* V3S4 (C2/m): SCAN+rVV10 (remark: not the ground state) D(E) averaged from about 0.2 eV below to about 0.2 eV above E<sub>F</sub> 0.268 states/eV per atom, spin polarization near E<sub>F</sub> 21.07 %, largest local spin magnetic moment μ<sub>spin</sub> 1.825 μ_B
* CaAuAl4Ge2 (R-3m): r²SCAN D(E) averaged from about 0.4 eV below to about 0.4 eV above E<sub>F</sub> 0.180 states/eV per atom
* Li2SrAg2P2 (R-3m), (10-11) surface, 11.0 Å film: r²SCAN nearest-neighbor distance averaged over all atoms 2.593 Å, vertical distance between the film's topmost and bottommost nuclei 10.17 Å, separation of the closest pair of atoms 2.447 Å
* CaAu2GaGe (P4/nmm), (100) surface, 8.6 Å film: WC work function Φ 3.89 eV